Calculated properties

Q: What does r2SCAN+rVV10 give for the (0001) surface of La3BiS6 in R-3 (remark: may be polar)?
A: The γ_surf is 0.7 J m⁻².

Q: What does r²SCAN give for the (11-2) facet of Pd13Ge2 in No. 2?
A: The γ_surf is 1.4 J m⁻².

Task: estimate the r²SCAN result for the (110) facet of Ta2AsO6F in No. 74 (remark: perhaps lowered by a distortion).
Answer: γ_surf 0.4 J m⁻²

Task: estimate the r2SCAN+U result for the (101) facet of LiScGeO4 in No. 62.
Answer: γ_surf 1.1 J m⁻²

Q: What does r2SCAN+rVV10 give for the (010) surface of Ag2BeSiS4 in Pc?
A: The γ_surf is 0.4 J m⁻².

Q: What does r²SCAN give for the (112) facet of TaNb in No. 65?
A: The γ_surf is 2.6 J m⁻².

Q: What does r²SCAN give for the (110) facet of cubic perovskite RbPaO3?
A: The γ_surf is 1.0 J m⁻².

Q: What does r2SCAN+rVV10 give for the (001) facet of Cu2HgSiSe3S in No. 8 (remark: may be polar)?
A: The γ_surf is 0.9 J m⁻².

Task: estimate the r²SCAN result for the (10-11) facet of delta3-molybdenum mononitride.
Answer: γ_surf 2.3 J m⁻²

Task: estimate the r2SCAN+rVV10 result for the (20-1) facet of protactinium(V) chloride in No. 15.
Answer: γ_surf 0.1 J m⁻²

Task: estimate the r2SCAN+rVV10 result for the (0001) facet of InGeTe3 in No. 148.
Answer: γ_surf 0.1 J m⁻²

Q: What does r²SCAN give for the (110) facet of Ti4AgIn in No. 123?
A: The γ_surf is 1.9 J m⁻².

Task: estimate the r2SCAN+U+rVV10 result for the (0001) facet of Ra2CuO2Cl in No. 166.
Answer: γ_surf 0.5 J m⁻²

Task: estimate the r²SCAN result for the (011) facet of HfTiIr in No. 74.
Answer: γ_surf 2.5 J m⁻²

Task: estimate the r2SCAN+U result for the (210) facet of Ba2NiUO6 in No. 225.
Answer: γ_surf 1.0 J m⁻²

Task: estimate the r2SCAN+rVV10 result for the (114) facet of Hg2SnGeAs4 in No. 82 (remark: perhaps lowered by a distortion).
Answer: γ_surf 0.7 J m⁻²